Simulation summary

Calculations on Ga6AlN7 (space group C2/m) with GGA-PBE (remark: doubtful) yield a hole mass (harmonic mean over directions) of 0.734 m_e.
Calculations on Ga2Si2O7 (space group Fd-3m) (at p = 6 GPa) with GGA-PBEsol yield a hole mass (harmonic mean over directions) of 1.454 m_e.
With GGA-PBEsol, we obtain for barium titanium oxide (BaTiO3) (space group Pm-3m) (using the BaZrO3 cell parameters) (remark: doubtful) a hole mass (harmonic mean over directions) of 1.236 m_e.
With PBE+D3, we obtain for Mg3Cd2Zn3O8 (space group P3m1) (uniaxially strained by +3% along [1-100]) a hole mass (harmonic mean over directions) of 0.797 m_e.
With GGA-PBEsol, we obtain for a 2D form of ZrSnS4 (biaxial strain ε∥ = +0.5%) (remark: doubtful: the gap is so narrow that the bands may be inverted) a hole mass (harmonic mean over directions) of 0.325 m_e.
With rev-vdW-DF2, we obtain for InGaSe2 (space group R3m) (remark: doubtful: the gap is so narrow that the bands may be inverted) a hole mass (harmonic mean over directions) of 0.088 m_e.
With GGA-PBE, we obtain for Al4PAs2Sb (space group Amm2) a hole mass (harmonic mean over directions) of 0.250 m_e.
With PBE+D3(BJ), we obtain for ZnMgBr2I2 (space group Pmm2) (remark: doubtful) a hole mass (harmonic mean over directions) of 1.111 m_e.